Calculated properties

When a C atom (in C6H16HfN2; bonded to 3 H and C; C-C 1.53 Å) of the adsorbed product of the step O-H* + O-Hf(NEtMe)3* → (O)2Hf(NEtMe)2* + HNEtMe (earlier: Hf(NEtMe)4 binds at O-H and loses NEtMe as HNEtMe) on surface-hydroxylated m-HfO2(-111) (2.3 OH_t and 2.3 OH_br per nm²) (coverage 0.76 per nm²) is calculated with r2SCAN ΔSCF on r2SCAN+rVV10 geometries (remark: its lab check passed, but had no case like this; the product may have lower forms), the carbon 1s ionisation energy referred to the adsorbate-free surface's vacuum level after calibration against a single measured line is 289.52 eV.
When a C atom (bonded to 3 H and Si; C-Si 1.86 Å; one of 2 alike) of intact adsorbed SiMe3(NMe2) on (2×2)-O/Ru(0001) (0.25 ML, hcp hollow) (coverage 0.99 per nm²) is calculated with r2SCAN ΔSCF on r2SCAN+rVV10 geometries (remark: its lab check passed, but had no case like this; the hole is probably overscreened in this small cell), the C 1s BE (vs. EF, one-point calibration to experiment) is 284.31 eV.
When a C atom (in C2H5; bonded to 2 H and C, and to 3 Co of the surface) of reacted EtI (split into C2H5 (on Co) and I (on Co)) on bare (0001)-oriented cobalt surface (coverage 1.19 per nm²) is calculated with RPBE ΔSCF on r2SCAN+rVV10 geometries (remark: its lab check passed, but had no case like this; other products may be lower), the C 1s BE (vs. EF, one-point calibration to experiment) is 284.24 eV.
We ran RPBE ΔSCF on r2SCAN+rVV10 geometries on a C atom (in C2H6Al; bonded to 3 H and Al; one of 2 alike) of reacted AlMe3 (split into C2H6Al (on O) and CH3 (on Mo)) on Mo(110), with half a layer of O in threefold hollows (2×1) (coverage 0.89 per nm²) (remark: its lab check passed, but had no case like this; other products may be lower) and found that its C 1s BE (vs. EF, one-point calibration to experiment) is 283.36 eV.
We ran PBEsol ΔSCF on r2SCAN+rVV10 geometries on a C atom (in C3H6O; bonded to 3 H and C; C-C 1.51 Å) of reacted acetone (inserted into a surface Si-O bond) on non-crystalline SiO2 carrying 4.1 OH per nm² of surface (coverage 0.69 per nm²) (remark: its lab check passed, but had no case like this; one small patch, and a learned potential made the glass; the surface is metastable, as it has a lower form; other products may be lower) and found that its carbon 1s ionisation energy referred to the adsorbate-free surface's vacuum level after calibration against a single measured line is 290.39 eV.
When a C atom (bonded to 3 H and Si; one of 2 alike) of intact adsorbed SiMe2(NMe2)2 on Ir(111) with a quarter monolayer of O adsorbed at fcc hollows in a (2×2) pattern (coverage 0.98 per nm²) is calculated with PBEsol ΔSCF on r2SCAN+rVV10 geometries (remark: its lab check passed, but had no case like this), the C 1s BE (vs. EF, one-point calibration to experiment) is 284.24 eV.
When a C atom (in C2H5; bonded to 2 H and C, and to Si of the surface) of reacted C2H4 (turned into C2H5 (with H from the slab, on Si)) on fully H-covered Si(111) (one terminal H per top Si) (coverage 0.87 per nm²) is calculated with r2SCAN ΔSCF on r2SCAN+rVV10 geometries (remark: other products may be lower), the carbon 1s ionisation energy referred to the adsorbate-free surface's vacuum level after calibration against a single measured line is 288.78 eV.
When a C atom (in C3H9Si; bonded to 3 H and Si; one of 3 alike) of the adsorbed product of the step S-H* + SiMe3(NMe2) → S-SiMe3* + HNMe2 on zinc-blende ZnS(110), with one H2S for each top Zn, a third of them split into SH and H (coverage 0.82 per nm²) is calculated with PBEsol ΔSCF on r2SCAN+rVV10 geometries (remark: its lab check passed, but had no case like this; the surface is metastable, as it has a lower form; the product may have lower forms), the carbon 1s ionisation energy referred to the adsorbate-free surface's vacuum level after calibration against a single measured line is 289.15 eV.